Compound & Space group & Case & Theory & Remark & Result & expt. \\
\hline
Hf2CN & R-3m, no. 166 & under biaxial strain of +3% in the (11-20) plane, other dimensions fixed & revTPSS & - & density of states within about 0.2 eV of the Fermi level 0.238 states/eV per atom; mean Fermi velocity 8.656 10⁵ m/s & - \\
BaCd2S3 & Cmmm, no. 65 & lattice parameters set to SrCd2S3 values & PBEsol & - & density of states within about 0.2 eV of the Fermi level 0.128 states/eV per atom & - \\
Ti2RhGa & Pmmm, no. 47 & - & PBE & - & density of states within about 0.2 eV of the Fermi level 1.002 states/eV per atom; mean Fermi velocity 2.879 10⁵ m/s & - \\
Ru2Ni & C2/m, no. 12 & -1.5% equibiaxial strain in (001) & PBE & - & density of states within about 0.2 eV of the Fermi level 1.151 states/eV per atom & - \\
Au2PdIn & P4/mmm, no. 123 & under biaxial strain of -3% in the (001) plane, other dimensions fixed & rSCAN & - & density of states within about 0.2 eV of the Fermi level 0.372 states/eV per atom; mean Fermi velocity 7.979 10⁵ m/s & - \\
Ba3N & P6_3/mcm, no. 193 & uniaxially strained by +1% along [0001] & PW91 & - & density of states within about 0.2 eV of the Fermi level 0.782 states/eV per atom & - \\
Pb2TiMnO6 & P4/mmm, no. 123 & - & r2SCAN & - & density of states within about 0.2 eV of the Fermi level 0.138 states/eV per atom; spin polarisation near the Fermi level 69.40 %; largest spin moment on one atom 2.885 μB & - \\
Au3Ag3Sn2 & Amm2, no. 38 & - & PBEsol & doubtful & density of states within about 0.2 eV of the Fermi level 0.310 states/eV per atom & - \\
Ga3NSb2 & I-4m2, no. 119 & - & PBE & - & density of states within about 0.2 eV of the Fermi level 0.339 states/eV per atom & - \\
CuBe4P3 & P-6m2, no. 187 & external pressure of 1 GPa & PBEsol & - & density of states within about 0.2 eV of the Fermi level 0.348 states/eV per atom & - \\
WGeSi & Cmcm, no. 63 & under biaxial strain of +2% in the (010) plane, other dimensions fixed & r2SCAN & doubtful & density of states within about 0.2 eV of the Fermi level 0.112 states/eV per atom & - \\
NiFe & Pmm2, no. 25 & - & PBEsol & - & density of states within about 0.2 eV of the Fermi level 0.867 states/eV per atom; spin polarisation near the Fermi level -54.57 %; largest spin moment on one atom 2.610 μB & Fe0.5Ni0.5 (alloy, Fm-3m): ordered moment = 2.54 μB (single crystal, for Fe, 300 K, disordered, neutron scattering) \\
HfWSi4 & Amm2, no. 38 & - & PBE & - & density of states within about 0.2 eV of the Fermi level 0.460 states/eV per atom & - \\
Sn2AsBr & Amm2, no. 38 & uniaxial strain ∥ [100]: +3%, transverse dimensions constant & LDA & doubtful & density of states within about 0.2 eV of the Fermi level 0.085 states/eV per atom & - \\
ordered W0.5Mo0.5Te2 & - & two-dimensional structure, in-plane strain: +1%, biaxial & PBEsol+SOC & doubtful & density of states within about 0.2 eV of the Fermi level 0.187 states/eV per atom & - \\
Pt6InP & P4/mmm, no. 123 & - & TPSS & - & density of states within about 0.2 eV of the Fermi level 0.717 states/eV per atom & - \\